DFT results

compound; space group; system; theory; vacuum work function [eV]
V3CrMn intermetallic; Cmcm, No. 63; (001) slab, 8.1 Å thick film; LDA; 4.61
TaMoTe4 (tantalum molybdenum telluride); -; 2D form; LDA; 5.09